Formula & Space group & Functional & Result \\
\hline
orthorhombic LiCd$_{2}$CrF$_{8}$ & #65 & r²SCAN+U & Cr magnetic moment 2.42 Bohr magnetons \\
hexagonal ScNi$_{3}$ & #194 & r²SCAN & formation energy per atom -0.35 eV atom⁻¹ \\
TaPd8Al2 & Immm & r²SCAN & absorption cross section per unit volume of a small sphere in water from 400 to 700 nm 10 μm²/μm³; absorption cross section per unit volume of a small sphere in water from 700 to 1350 nm 4.5 μm²/μm³ \\
Cs3RbMo2O8 & P-3m1 & r²SCAN & abs(C$_{Q}$) for Mo 1.57 MHz; maximum molybdenum nuclear quadrupole resonance (NQR) frequency 0.472 MHz \\
monoclinic Ba$_{8}$Ni$_{2}$Cu & #12 & r²SCAN & density of states at the Fermi level 0.65 per eV per atom \\
tetragonal NaBaZr$_{2}$F$_{11}$ & #88 & r²SCAN & splitting of the top two valence bands 0.00 eV \\
Ba8RhAu2Ga & Cmmm & r²SCAN & density of states at the Fermi level 0.82 per eV per atom \\
tetragonal Ba$_{2}$NiPd$_{3}$Sb$_{4}$ & #115 & r²SCAN & formation energy per atom -0.78 eV atom⁻¹ \\
L12 Ni$_{3}$Ge & - & r²SCAN & Re(ε) at 633 nm -18; imaginary relative permittivity (2nk) at 633 nm 29 \\
WMoSeS3 & P3m1 & r²SCAN+rVV10 & theoretical a$_{V}$ (lowest direct gap) -1.98 eV; bulk modulus 40.6 GPa \\
Co2P3O10 & P21/m & HSE06 & theoretical electronic band gap 0.80 eV \\
PdPt2Ag & R-3m & r²SCAN & imaginary dielectric function ε$_{2}$ (interband only) at 0.5 eV 106; imaginary dielectric function ε$_{2}$ (interband only) at 0.75 eV 74; imaginary dielectric function ε$_{2}$ (interband only) at 1 eV 38; imaginary dielectric function ε$_{2}$ (interband only) at 1.25 eV 29; imaginary dielectric function ε$_{2}$ (interband only) at 1.5 eV 23; imaginary dielectric function ε$_{2}$ (interband only) at 2 eV 17 \\
rhombohedral Co$_{2}$Ti$_{3}$Nb(PO$_{4}$)$_{6}$ & #146 & r²SCAN+U & m$_{h}$* along c 13 m₀ \\
tetragonal Mg$_{12}$PtIn$_{3}$ & #123 & r²SCAN & unscreened plasma frequency 6.46 eV; r.m.s. Fermi speed 9.45 ×10⁵ m/s; resistivity–mean free path product (ρλ) 11.6 ×10⁻¹⁶ Ω m²; ω$_{p}$,min 5.90 eV; ω$_{p}$,max 6.72 eV; resistivity–mean free path product along the best axis 10.8 ×10⁻¹⁶ Ω m² \\
MgZnGa & P-6m2 & r²SCAN & density of states at the Fermi level 0.28 per eV per atom \\
monoclinic Sc$_{4}$NiPt$_{5}$ & #12 & r²SCAN & width of the hyperbolic frequency range 0.00 eV; mean interband ε″ (800–2500 nm) 39 \\